Task: estimate the HISS result for an O vacancy near the (1-100)-oriented 4H-SiC/SiO2 interface (at a depth of 1.2 Å in amorphous SiO2 from interface 2, 2-fold coordinated by Si) (remark: one site in one model; shallow levels aren't counted; the defect moves or rebonds away from this site).
Answer: lowest-formation-energy charge state with the Fermi level at the valence band edge of 4H-SiC 2 e and defect charge state with the Fermi level at the conduction band edge of 4H-SiC -2 e